Calculated properties

Compound	Symmetry	System	Theory	θ_D from elastic constants [K]	measured
Ti3Ir2ZnGa2Al	Amm2	-	DFT-PBEsol	400.4	-
KNaC2N2	C2/c	-	DFT-PBEsol	248.1	-
RhInO4	P21/c	-	DFT-PBEsol	480.6	-
Hf2WIn	P4/mmm	-	HISS	275.7	-
In2Ga3N5	Imm2	-	PET-OMat-S (machine-learned potential)	495.4	-
Ag2InBiCl6	R3	-	DFT-PBEsol	103.8	-
Ba2CN2O	R-3m	-	DFT-PBEsol	205.5	-
LaLuH4	P4/mmm	1:1 superlattice	DFT-PBEsol	360.6	-
ZrVRu2	P4/mmm	-	DFT-PBEsol	333.7	-
Cu2Al2SO3	Pm	-	DFT-PBEsol	429.4	-
Li2BeZnSb2	P-4m2	-	SOGGA	317.3	-
Ag2ZnBr4	I-4	-	HISS+SOC	112.8	-
Ba2Ag2SeTeF2	P4mm	-	DFT-PBEsol	216.2	-
KZn2AlS4	I-42m	-	DFT-PBEsol	248.8	-
NaBaP	P-62m	-	DFT-PBEsol	272.8	-
MgAg2SnS4	I-42m	-	DFT-PBEsol	218.9	-
MgZn4S5	I-4	-	DFT-PBEsol	348.1	-
VCuAs	P4/nmm	-	N12	289.2	-
CuAl3As2Se2	P-4m2	-	DFT (LDA)	339.7	-
GaAlBP3	Imm2	-	MACE-MPA-0 (machine-learned potential)	468.4	-
Mg3ZnSTe3	R3m	-	DFT-PBEsol	215.0	-
LiAg4Cl5	I4/m	-	DFT-PBEsol	166.6	-
NiO	P42/mmc	-	DFT-PBEsol	466.1	NiO (NaCl structure, Fm-3m): Debye temperature 578 K (from elastic constants, from measured elastic constants)
ScSeO3Cl	P21/m	-	SevenNet-l3i5 (machine-learned potential)	323.9	-